Calculated properties

α-aluminium oxide (space group R-3c, No. 167), lead dopant on an aluminum site, most stable geometry for each charge state by DD-r2SCAN (remark: not checked against measurements) -> relaxation volume for q = -1, EF at the VBM 18.9 Å3, relaxation volume in charge state -1 with the Fermi level at the conduction band minimum 10.9 Å3, biaxial strain coefficient of the formation energy ((001) plane, tensile strain positive) in charge state -1, Fermi energy at the valence-band maximum -738 meV/%, strain sensitivity of the charged-state formation energy at the VBM, q = -1, uniaxial tensile stress along [100], signed per unit tensile strain -260 meV/%
ferroelectric orthorhombic hafnium dioxide, scandium dopant on a hafnium site next to a silicon dopant on a hafnium site, most stable geometry for each charge state by HSE06 (remark: not checked against measurements) -> relaxation volume for q = -2, EF at the VBM 4.6 Å3, relaxation volume in charge state -2 with the Fermi level at the conduction band minimum 1.8 Å3
diamond cubic silicon (space group Fd-3m, No. 227), substitutional platinum next to substitutional tellurium, most stable geometry for each charge state by HSE06 -> relaxation volume for q = +2, EF at the VBM 11.1 Å3, relaxation volume in charge state +2 with the Fermi level at the conduction band minimum 5.5 Å3, biaxial strain coefficient of the formation energy ((001) plane, tensile strain positive) in charge state +2, Fermi energy at the valence-band maximum -86 meV/%, dE_f/dε for uniaxial stress ∥ [110] (ε > 0 in tension, q = +2, EF = E_VBM, min. over orientations) -99 meV/%, upper limit over orientations of the formation energy vs. tensile strain slope, uniaxial stress along [110], charge +2, Fermi energy at the valence band edge 19 meV/%
4H-silicon carbide (space group P63mc, No. 186), arsenic dopant on a silicon site next to a phosphorus dopant on a silicon site, most stable geometry for each charge state by HSE06 (remark: not checked against measurements) -> Ω_rel at q = 0 5.4 Å3, slope of the defect formation energy versus biaxial strain in the (001) plane (tensile positive) for charge state 0 -154 meV/%, lowest slope of formation energy vs. tensile strain among defect orientations, uniaxial stress along [100], charge 0 -94 meV/%, rate of change of the formation energy with uniaxial-stress tensile strain along [100], q = 0, highest value over orientations 5 meV/%
wurtzite gallium(III) nitride, tin dopant on a gallium site next to a fluorine interstitial, most stable geometry for each charge state by HSE06 (remark: not checked against measurements) -> Ω_rel at q = 0 13.9 Å3, slope of the defect formation energy versus biaxial strain in the (001) plane (tensile positive) for charge state 0 -273 meV/%, lowest slope of formation energy vs. tensile strain among defect orientations, uniaxial stress along [100], charge 0 -97 meV/%, rate of change of the formation energy with uniaxial-stress tensile strain along [100], q = 0, highest value over orientations -84 meV/%
m-zirconium oxide, scandium dopant on a zirconium site, most stable geometry for each charge state by DD-r2SCAN (remark: not checked against measurements) -> relaxation volume for q = -1, EF at the VBM 0.7 Å3, relaxation volume in charge state -1 with the Fermi level at the conduction band minimum 0.4 Å3, biaxial strain coefficient of the formation energy ((001) plane, tensile strain positive) in charge state -1, Fermi energy at the valence-band maximum -26 meV/%, strain sensitivity of the charged-state formation energy at the VBM, q = -1, uniaxial tensile stress along [100], signed per unit tensile strain -42 meV/%
α-quartz silicon dioxide (space group P3221, No. 154), carbon dopant on an oxygen site next to a potassium interstitial, most stable geometry for each charge state by r2SCAN (remark: depends on the cell's size; not checked against measurements) -> relaxation volume for q = +1, EF at the VBM 40.8 Å3, relaxation volume in charge state +1 with the Fermi level at the conduction band minimum 55.7 Å3
wurtzite AlN (space group P63mc), B on Al's site next to Zr on Al's site, in its lowest form at each charge by HSE06 (remark: not checked against measurements) -> relaxation volume for q = +1, EF at the VBM -2.2 Å3, relaxation volume in charge state +1 with the Fermi level at the conduction band minimum 4.8 Å3, biaxial strain coefficient of the formation energy ((001) plane, tensile strain positive) in charge state +1, Fermi energy at the valence-band maximum 84 meV/%, dE_f/dε for uniaxial stress ∥ [100] (ε > 0 in tension, q = +1, EF = E_VBM, min. over orientations) 16 meV/%, upper limit over orientations of the formation energy vs. tensile strain slope, uniaxial stress along [100], charge +1, Fermi energy at the valence band edge 36 meV/%